amorphous multicomponent oxide with In, Ga and Zn cations in a mole ratio of 2:3:1, In atom (bonded to 6 O at 2.08 to 2.30 Å), defect-free, quenched sample 3
functional: LAK on r²SCAN geometries
remark: such values missed their lab check, which had only other elements; a learned potential made the glass
QCC C_Q for In-115: -159 MHz

amorphous In-Ga-Zn oxide (In:Ga:Zn = 4:1:1), In atom (bonded to 6 O; 3.80 Å from the defect) at an O vacancy holding one H (charge +1; as H on metal; the missing O was bonded to 2 In, 1 Ga and 1 Zn; nearest metals Ga at 1.6 Å, Zn at 2.1 Å, In at 2.4 Å, In at 2.5 Å and Ga at 3.2 Å)
functional: LAK on r²SCAN geometries
remark: such values missed their lab check, which had only other elements; a learned potential made the glass
QCC C_Q for In-115: 158 MHz

amorphous In-Ga-Zn oxide (In:Ga:Zn = 5:1:6), In atom (bonded to 5 O; 3.59 Å from the defect) at an O vacancy with one H 2.7 Å away (charge -1; as H on metal; the missing O was bonded to 1 In and 3 Zn; the metals nearest to the vacant site are Zn at 1.6 Å, Zn at 1.8 Å, In at 2.0 Å, Zn at 2.2 Å and Zn at 3.1 Å)
functional: r2SCAN
remark: such values missed their lab check, which had only other elements; a learned potential made the glass; it may ionize in a larger cell; metals trap two of the electrons, and in HSE06 such forms are almost never as stable as charge +1
QCC C_Q for In-115: -210 MHz
EFG asymmetry parameter η: 0.66

amorphous InZnO_x (In/Zn = 2/1), In atom (bonded to 6 O; 2.48 Å from the defect) at interstitial H (charge +1; as a hydroxyl; nearest metals Zn at 2.4 Å, In at 2.5 Å, Zn at 2.5 Å, In at 2.9 Å and Zn at 3.1 Å)
functional: LAK on r²SCAN geometries
remark: such values missed their lab check, which had only other elements; a learned potential made the glass
QCC C_Q for In-115: -113 MHz